Q: What does r²SCAN give for the point defect P_B⁰ (site 1 of 4) in B₆N₅P in R3 (48 atoms per supercell, pure elements as reference)?
A: The defect formation enthalpy ΔH_f is 7.05 eV.

Q: What does PBEsol give for a neutral Ta vacancy in Li2TaNbO6 in R3 (40-atom cell, from the pure elements)?
A: The defect formation enthalpy ΔH_f is 18.04 eV.

Task: estimate the LDA result for a neutral Si-on-C antisite (site 2 of 3) in 6H-SiC in P63mc (48-atom cell, C-rich) (remark: doubtful: it includes the strain energy of another functional's geometry).
Answer: defect formation enthalpy ΔH_f 4.61 eV

Task: estimate the rVV10 result for the point defect V_Ge⁰ (site 4 of 4) in Ge₄SSe₃ in Pm (32 atoms per supercell, pure elements as reference).
Answer: defect formation enthalpy ΔH_f 1.73 eV

Task: estimate the PBEsol result for a neutral V-on-Ta antisite in TaV4Mo in F-43m (24-atom cell, from the pure elements).
Answer: defect formation enthalpy ΔH_f 0.73 eV

Q: What does PET-OMat-S (machine-learned potential) give for the point defect Al_Ce⁰ in cerium dialuminide in Fd3̄m (Al-rich environment, 24 atoms per supercell)?
A: The defect formation enthalpy ΔH_f is 0.15 eV.

Q: What does rev-vdW-DF2 give for the point defect V_S⁰ (site 1 of 3) in Ta₂PdS₆ in C2/m (27 atoms per supercell, pure elements as reference)?
A: The defect formation enthalpy ΔH_f is 2.08 eV.

Task: estimate the PBEsol result for the point defect V_Sb⁰ (next to 1 Ga and 3 In) in In₂GaSb₃ in P3m1 (24 atoms per supercell, pure elements as reference).
Answer: defect formation enthalpy ΔH_f 2.04 eV

Q: What does PET-OMat-S (machine-learned potential) give for a neutral Mo vacancy (next to 4 Mo and 4 W) in WMo in C2/m (24-atom cell, Mo-rich)?
A: The defect formation enthalpy ΔH_f is 3.26 eV.

Q: What does PBE give for a neutral Y vacancy in LuYCo4 in F-43m (24-atom cell, from the pure elements) (remark: doubtful)?
A: The defect formation enthalpy ΔH_f is 1.54 eV.

Q: What does PBE give for a neutral Ni-on-S antisite in NiS in P42/mmc (32-atom cell, S-rich)?
A: The defect formation enthalpy ΔH_f is 3.17 eV.

Task: estimate the PBEsol+D3(BJ) result for the point defect Sbᵢ⁰ in Ga₂AlAs₂Sb in P3m1 (24 atoms per supercell, pure elements as reference) (remark: doubtful: it includes the strain energy of another functional's geometry).
Answer: defect formation enthalpy ΔH_f 2.34 eV

Q: What does PBE give for the point defect V_Sb⁰ (site 3 of 5) in Ga₄AlSb₅ in Cm (30 atoms per supercell, pure elements as reference) (remark: doubtful)?
A: The defect formation enthalpy ΔH_f is 2.55 eV.

Q: What does PBE give for the point defect Ga_As⁰ (next to 1 Ga and 3 In) in In₄Ga₃As₇ in P1 (28 atoms per supercell, pure elements as reference) (remark: doubtful: it includes the strain energy of another functional's geometry)?
A: The defect formation enthalpy ΔH_f is 1.94 eV.

Task: estimate the SevenNet-0 (machine-learned potential) result for a neutral Si vacancy (next to 4 Si) in GeSi5 in Imm2 (30-atom cell, Si-rich).
Answer: defect formation enthalpy ΔH_f 2.25 eV

Task: estimate the r2SCAN+D3(BJ) result for the point defect Snᵢ⁰ in HfSn₂S₅Se in P3m1 (36 atoms per supercell, pure elements as reference) (remark: doubtful).
Answer: defect formation enthalpy ΔH_f 0.76 eV

Q: What does PBE give for the point defect Hᵢ⁰ in L12 MnPt₃ (Mn-rich environment, 32 atoms per supercell)?
A: The defect formation enthalpy ΔH_f is 0.46 eV.

Q: What does PBE give for the point defect Si_Mo⁰ in W₂MoSi₆ in C222 (36 atoms per supercell, pure elements as reference) (remark: doubtful: it includes the strain energy of another functional's geometry)?
A: The defect formation enthalpy ΔH_f is 4.79 eV.

Task: estimate the LDA result for a neutral Ga vacancy in AlGaO3 in R3c (40-atom cell, from the pure elements) (remark: doubtful: it includes the strain energy of another functional's geometry).
Answer: defect formation enthalpy ΔH_f 9.28 eV

Q: What does LDA give for the point defect Nb_Li⁰ (site 2 of 2) in Li₂TaNbS₆ in R3 (30 atoms per supercell, pure elements as reference) (remark: doubtful: it includes the strain energy of another functional's geometry)?
A: The defect formation enthalpy ΔH_f is 0.07 eV.

Q: What does PBE give for the point defect Hfᵢ⁰ in HZO in Pc (24 atoms per supercell, pure elements as reference)?
A: The defect formation enthalpy ΔH_f is 5.08 eV.

Q: What does PBEsol give for a neutral W-on-Ta antisite (site 2 of 2) in Ta2WC3 in P21/m (24-atom cell, from the pure elements)?
A: The defect formation enthalpy ΔH_f is 1.72 eV.

Q: What does MACE-MPA-0+D3(BJ) (machine-learned potential) give for a neutral O vacancy (site 8 of 8) in ZrTi3O8 in Pm (24-atom cell, from the pure elements)?
A: The defect formation enthalpy ΔH_f is 5.29 eV.

Task: estimate the LDA result for the point defect V_Mo⁰ (next to 6 Se) in Mo₂SSe₃ in P3m1 (24 atoms per supercell, pure elements as reference) (remark: doubtful: it includes the strain energy of another functional's geometry).
Answer: defect formation enthalpy ΔH_f 5.15 eV